When holes self-trapped as a peroxide in the +2 charge state in amorphous indium gallium oxide (In:Ga atomic ratio 1:2) (localized within a few Å of an O site at the valence band maximum, originally coordinated by one Ga (1.87 Å) and two In (2.02, 2.05 Å)) is calculated with DD-PBE0 (remark: a learned potential made the glass; not checked against measurements, and a related check on crystals missed; a single hole may be bound too weakly; one site in one model), the effective correlation energy U is -1.23 eV. We ran r2SCAN on interstitial O in amorphous In-Ga-Zn-O with an In:Ga:Zn atomic ratio of 2:1:1 (site with a peroxo group for q = 0, binding Ga (2.09 Å) and In (2.29 Å) through one O, and two In (2.18, 2.19 Å) through the other) (remark: a learned potential made the glass; not checked against measurements, and a related check on crystals missed; a single hole may be bound too weakly; one site in one model) and found that its effective correlation energy U is -0.09 eV. When interstitial O in amorphous In-Ga-Zn-O with an In:Ga:Zn atomic ratio of 1:1:4 (at a site where it rests at charge 0 as a peroxide ion, with O bonded to Zn at 2.03 Å, Zn at 2.10 Å, Zn at 2.11 Å, and O bonded to Zn at 1.96 Å, In at 2.26 Å) is calculated with HSE06 (remark: a learned potential made the glass; not checked against measurements, and a related check on crystals missed; a single hole may be bound too weakly; one site in one model), the effective correlation energy U is -0.82 eV. We ran HSE06 (relaxed in HSE06) on N occupying the oxygen site in amorphous 2:3:1 In-Ga-Zn oxide (first coordination shell of the O site before defect formation: Ga 1.86 Å, Zn 2.05 Å, In 2.10 Å, In 2.30 Å) (remark: a learned potential made the glass; not checked against measurements, and a related check on crystals missed; one site in one model) and found that its effective correlation energy U is -1.08 eV. We ran HSE06 (relaxed in HSE06) on O2 as a molecular interstitial in an amorphous InGaZnO4 model obtained by cooling at 270 K ps⁻¹ (adjacent to a void, where the charge 0 state is a triplet O2 molecule with no metal bound to either O) (remark: a learned potential made the glass; not checked against measurements, and a related check on crystals missed; one site in one model) and found that its effective correlation energy U is 0.69 eV. We ran r2SCAN on interstitial O in amorphous In-Ga-Zn-O with an In:Ga:Zn atomic ratio of 2:1:2 (peroxide when q = 0, with d(O–Zn) = 1.94, 1.95 Å for one O, d(O–Ga) = 1.90 Å and d(O–Zn) = 2.10 Å for the other) (remark: a learned potential made the glass; not checked against measurements, and a related check on crystals missed; a single hole may be bound too weakly; one site in one model) and found that its effective correlation energy U is -0.65 eV. We ran r2SCAN on an O vacancy near the interface of nitrided SiO2 on the polar faces of 4H-SiC (0.9 Å into the amorphous SiO2 from interface 1, the Si face, (0001), of 4H-SiC against nitrided SiO2, at a site bonded to 2 Si) (remark: one site in one model; the same calculation in HSE06 missed its lab check) and found that its effective correlation energy U (charge +1) is -0.27 eV. When an interstitial O2 molecule in a-InZnO with In:Zn = 5:1 (void-adjacent site where it sits as triplet O2 in charge state 0, one O not bonded to any metal, the other bonded to In at 2.46 Å) is calculated with HSE06 (relaxed in HSE06) (remark: a learned potential made the glass; not checked against measurements, and a related check on crystals missed; one site in one model), the effective correlation energy U is 0.54 eV. We ran TASK on an O vacancy near the interface of amorphous SiO2 on β-Ga2O3(-201) (1.4 Å into the amorphous SiO2 from interface 1, at a site bonded to 2 Si) (remark: one site in one model; not converged with the cell's size; the same calculation in HSE06 missed its lab check) and found that its effective correlation energy U (charge +1) is -0.74 eV. We ran HSE06 on O vacancy near the amorphous Al2O3/amorphous In3GaZn2O8 interface (distance to interface 1 = 0.4 Å, in a-Al2O3, Al coordination number 3) (remark: one site in one model; not converged with the cell's size; a lower structure may be missing; this method missed its lab check) and found that its effective correlation energy U (charge +1) is -2.23 eV. When an interstitial O2 molecule in amorphous Ga-Zn oxide (Ga:Zn = 1:2) (at a site beside a void where it rests at charge 0 as a triplet O2 molecule, with O bonded to no metal, and O bonded to no metal) is calculated with r2SCAN (remark: a learned potential made the glass; not checked against measurements, and a related check on crystals missed; one site in one model; includes a lasting rearrangement of the glass), the effective correlation energy U is -0.20 eV. We ran HSE06 on oxygen vacancy (V_O) in the vicinity of the Si4O5N2/Si(001) interface (distance to interface 1 = 0.6 Å, in a-Si4O5N2, Si coordination number 2) (remark: one site in one model; this method missed its lab check) and found that its effective correlation energy U (charge +1) is -0.53 eV, its effective correlation energy U (charge 0) is 2.24 eV and its effective correlation energy U (charge -1) is 0.32 eV. When oxygen interstitial defect in a-In-Ga-O, In/Ga = 1/1 (site with a peroxo group for q = 0, binding Ga (1.90 Å) and In (2.43 Å) through one O, and two In (2.12, 2.14 Å) through the other) is calculated with HSE06 (remark: a learned potential made the glass; not checked against measurements, and a related check on crystals missed; a single hole may be bound too weakly; one site in one model), the effective correlation energy U is -0.73 eV. We ran HSE06 on O vacancy near the amorphous Al2O3/amorphous InGa3Zn2O8 interface (4.9 Å from interface 1 in a-InGa3Zn2O8, coordinated by 1 Ga, 1 In and 1 Zn) (remark: one site in one model; a lower structure may be missing; this method missed its lab check) and found that its effective correlation energy U (charge +1) is 0.00 eV. When N occupying the oxygen site in amorphous 3:2:1 In-Ga-Zn oxide (O site with Ga–O = 1.84 Å and In–O = 2.08, 2.11 Å before defect formation) is calculated with HISS (remark: a learned potential made the glass; not checked against measurements, and a related check on crystals missed; a single hole may be bound too weakly; one site in one model), the effective correlation energy U is 0.61 eV. We ran HSE06 on interstitial H near the interface of Al2O3 on GaN(0001) (1.3 Å into the GaN from interface 1, the Ga face, (0001), of GaN against Al2O3, bonded to 1 N at charge +1, bonded to 1 Ga at charge -1) (remark: one site in one model; the H stays a proton, with its electrons on the stack's own atoms; its depth differs with its charge; this method missed its lab check) and found that its effective correlation energy U (charge 0) is -0.98 eV. We ran r2SCAN on an interstitial O2 molecule in amorphous Ga2O3 (at a site beside a void where it rests at charge 0 as a triplet O2 molecule, with O bonded to no metal, and O bonded to no metal) (remark: a learned potential made the glass; not checked against measurements, and a related check on crystals missed; one site in one model; in a larger cell the conduction band may take its electrons) and found that its effective correlation energy U is -1.65 eV. When oxygen interstitial defect in a-In-Zn-O, In/Zn = 1/3 (at a site where it rests at charge 0 as a peroxide ion, with O bonded to Zn at 1.99 Å, In at 2.20 Å, In at 2.52 Å, and O bonded to Zn at 1.95 Å, In at 2.14 Å) is calculated with r2SCAN (remark: a learned potential made the glass; not checked against measurements, and a related check on crystals missed; a single hole may be bound too weakly; one site in one model), the effective correlation energy U is -0.19 eV. When N occupying the oxygen site in amorphous 1:2:1 In-Ga-Zn oxide (on a host O site, original nearest neighbours Ga (1.85 Å), Ga (1.86 Å) and In (2.22 Å)) is calculated with r2SCAN (remark: a learned potential made the glass; not checked against measurements, and a related check on crystals missed; a single hole may be bound too weakly; one site in one model; includes a lasting rearrangement of the glass), the effective correlation energy U is 0.59 eV. We ran HSE06 (relaxed in HSE06) on interstitial O in amorphous In-Ga-Zn oxide (In:Ga:Zn = 1:3:2) (at a site where it rests at charge 0 as a peroxide ion, with O bonded to Ga at 1.96 Å, Zn at 2.13 Å, and O bonded to Ga at 1.94 Å, Ga at 2.19 Å) (remark: a learned potential made the glass; not checked against measurements, and a related check on crystals missed; one site in one model) and found that its effective correlation energy U is -0.89 eV. When a near-interface Si dangling bond (two Si neighbors and one O neighbor) in the HfO2/nitrided SiO2 gate stack on Si(001) (0.4 Å deep in Si, interface 4, bottom Si(001)/SiO2 interface) is calculated with r2SCAN (remark: one site in one model; the same calculation in HSE06 failed its lab check), the effective correlation energy U (charge 0) is 0.88 eV. We ran r2SCAN on an O vacancy near the interface of orthorhombic Hf0.5Zr0.5O2(100) on amorphous SiO2 (0.7 Å into the orthorhombic Hf0.5Zr0.5O2 from interface 1, at a site bonded to 1 Hf + 1 Zr) (remark: one site in one model; the same calculation in HSE06 missed its lab check) and found that its effective correlation energy U (charge +1) is 0.53 eV. We ran TASK on a Si vacancy near the interface of pseudomorphic Si0.75Ge0.25 on Si(001) (2.1-Å depth into Si0.75Ge0.25 relative to interface 1, bonded to 4 Si atoms) (remark: one site in one model; a nearby site is lower; a lower state of another sort isn't counted; the same calculation in HSE06 missed its lab check) and found that its effective correlation energy U (charge +1) is 0.02 eV, its effective correlation energy U (charge 0) is 0.76 eV and its effective correlation energy U (charge -1) is -0.01 eV. When interstitial O near the interface of amorphous HfO2 on amorphous SiO2 (1.8 Å into the amorphous HfO2 from interface 2, bonded to 4 Hf at charge +2, bonded to 2 Hf + 1 Si at charge -2) is calculated with r2SCAN (remark: one site in one model; includes a wider rearrangement of the stack; the defect moves or rebonds away from this site; not converged with the cell's size; the same calculation in HSE06 missed its lab check), the effective correlation energy U (charge +1) is -0.41 eV and the effective correlation energy U (charge 0) is 0.84 eV.